formula	space group	system	functional	remark	substitutional energy [eV]
ordered TaAs₀.₄P₀.₆	P6̄m2	phosphorus-site sulfur (S_P) (site 2 of 2), on 1 of 9 sublattice sites	r2SCAN+SOC	doubtful: it includes the strain energy of another functional's geometry	-0.06
Sc2ZrN3	P-3m1	Pb substituting for Zr, 1 in 4	PBEsol	-	7.63
Hf2ZrC2	R-3m	Sc substituting for Zr, 1 in 7	r²SCAN	-	0.63
Au3In3BiSb2	P3m1	Ga substituting for Au (next to 4 In and 4 Sb), 1 in 12	r2SCAN-L	doubtful: it includes the strain energy of another functional's geometry	0.42